DFT results

r2SCAN+rVV10 predicts that the reaction O-H* + SiH2Cl2 → O-SiH2Cl* + HCl (first ligand exchange) on hydroxylated α-Al₂O₃(0001) surface bearing 5.1 terminal OH and 5.1 bridging OH per nm² (1.37 nm² supercell) (remark: the saddle covers only part of the step) has a zero-point correction to the activation barrier (from the start of the path) of 0.02 eV and a zero-point energy of the transition state relative to that of the isolated reactants of 0.06 eV. r2SCAN+rVV10 predicts that the reaction O-H* + ZrBr4 → O-ZrBr3* + HBr (first ligand exchange) on hydroxylated m-ZrO₂(1̄11) with 4.5 bridging OH groups per nm² (1.33 nm² surface cell) has a zero-point energy correction to the activation energy from the adsorbed state of -0.03 eV, a ΔZPE of the transition state relative to the separated reactants of 0.01 eV, a zero-point vibrational energy (ZPVE) correction to the adsorption energy of the reactant before it reacts of 0.03 eV and a ΔZPE of reaction (separated reactants → separated products) of -0.11 eV. r2SCAN+rVV10 gives the reaction AsH3(g) → AsH2* + H* (dissociative adsorption; AsH2 goes to the Ga atom and H to the As atom) at two bonded surface atoms (bare Ga and bare As) on GaAs (110) (clean surface, in-plane strain −3.0%) (1.27 nm² surface cell) a zero-point energy correction to the activation energy from the adsorbed state of -0.10 eV, a ΔZPE of the transition state relative to the separated reactants of -0.04 eV, a zero-point vibrational energy (ZPVE) correction to the adsorption energy of the reactant before it reacts of 0.06 eV and a zero-point vibrational energy (ZPVE) correction to the reaction energy of the product relative to the separated reactants of 0.02 eV. r2SCAN+rVV10 predicts that the reaction O-GeCl3* + NH3 → O-GeCl2(NH2)* + HCl (co-reactant's ligand exchange; following O-H* + GeCl4 → O-GeCl3* + HCl; the grafted Ge is bonded to one O of the surface) on α-cristobalite SiO₂(101) surface with 4.9 single silanol groups/nm² (1.63 nm² supercell) has a zero-point energy correction to the activation barrier from the adsorbed state of -0.22 eV, a zero-point energy of the transition state relative to that of the isolated reactants of -0.07 eV, a ΔZPE of adsorption prior to reaction of 0.15 eV and a ΔZPE (separated reactants → separated products) of -0.04 eV. r2SCAN+rVV10 gives the etch step (*N)Si(OH)3 + H2O(g) + H2O(g) → *NH + H2O(g) + Si(OH)4(g) (H2O breaking the last Si-N back bond, with a second H2O as the proton's relay; once the site has reacted with 2 H2O) on β-Si3N4(0001) with 6.0 NH2 and 6.0 NH per nm² (1.50 nm² cell) a ZPE correction to the activation energy from the adsorbed state of -0.04 eV, a ZPE(TS) − ZPE(separated reactants) of 0.19 eV, a vibrational zero-point term in the energy of co-adsorption of both unreacted molecules of 0.23 eV and a ΔZPE of reaction (isolated reactants to isolated products) of 0.04 eV. r2SCAN+rVV10 gives the reaction W(CO)6 → W(CO)5* + CO (neutral ligand's displacement) on monoclinic HfO₂(1̄11) ALD starting surface with 2.3 terminal hydroxyls and 2.3 bridging hydroxyls (OH) per nm² (1.31 nm² surface cell) (remark: a more strongly bound state lies off this path) a zero-point energy correction to the activation energy from the adsorbed state of -0.04 eV and a zero-point vibrational energy (ZPVE) correction to the adsorption energy of the reactant before it reacts of 0.03 eV. r2SCAN+rVV10 predicts that the reaction Si-H* + AlCl3 → Si-Cl* + AlHCl2 (ligand's swap with surface hydrogen) on H-terminated Si(100)-(2×1) with one H per dimer atom (1.18 nm² supercell) has a zero-point energy correction to the activation barrier from the adsorbed state of -0.02 eV, a zero-point energy of the transition state relative to that of the isolated reactants of 0.00 eV, a ΔZPE of adsorption prior to reaction of 0.01 eV and a ΔZPE (separated reactants → separated products) of -0.03 eV. r2SCAN+rVV10 predicts that the reaction AlCl3(g) + NH2* → NH(AlCl2)* + HCl(g) (exchange with a surface group; the two bonds swap partners) at a surface In atom on otherwise bare InN(101̄0) (co-adsorbed H on an adjacent N, slab supercell with 1.61 nm² surface area per side) (remark: other bonds change too; the surface rearranged as it relaxed) has a ΔZPE(Ea) from an intermediate state of -0.17 eV, a ΔZPE of the transition state relative to the separated reactants of -0.11 eV and a ΔZPE of reaction (separated reactants → separated products) of -0.14 eV. r2SCAN+rVV10 gives the etch step *Sn + *OH + HCl(g) + H2O(g) → *Sn-Cl + H2O(g) + H2O(g) (HCl turning OH into H2O, with H2O as the proton's relay) on hydroxylated rutile SnO2(110), with 4.7 terminal OH and 4.7 bridging OH per nm² (1.29 nm² surface cell) (remark: may be too low, as electrons may enter the slab's coarsely sampled conduction band; sensitive to the slab's thickness) a zero-point correction to the activation barrier (from an intermediate) of 0.05 eV. r2SCAN+rVV10 predicts that the etch step (*Ge)2(*GeH)Ge(OH) + HF(g) → (*Ge)2GeF(OH) + *GeH2 (HF breaking the Ge-Ge dimer bond) on H-terminated Ge(100)-(2×1) (one H per dimer atom) (1.28 nm² surface cell) has a ZPE correction to the activation energy from the adsorbed state of -0.08 eV, a ZPE(TS) − ZPE(separated reactants) of 0.01 eV, a zero-point vibrational energy (ZPVE) correction to the pre-reaction adsorption energy of 0.09 eV and a change in zero-point energy from the separated reactants to the product of 0.01 eV. r2SCAN+rVV10 gives the reaction BCl* → B* + Cl* (decomposition of an adsorbed fragment; the group's Cl moves to a surface Ge atom that is bonded to its site) bridging neighbouring atoms of two dimers in one row (Si and Si) on otherwise clean 2×1 surface of fully strained Si₀.₅Ge₀.₅(001) on Si, in-plane strain −2.0% (2.36 nm² surface cell) (remark: one random arrangement of the alloy; the reference surface relaxed to a lower form) a ΔE_ZPE of activation of -0.03 eV. r2SCAN+rVV10 predicts that the reaction TiCl4 → TiCl3* + Cl* (dissociative adsorption) on bare Al(111) (1.10 nm² cell) (remark: a structure isn't fully relaxed) has a zero-point energy correction to the activation energy from the adsorbed state of -0.01 eV, a ΔZPE of the transition state relative to the separated reactants of -0.02 eV and a zero-point vibrational energy (ZPVE) correction to the adsorption energy of the reactant before it reacts of 0.00 eV.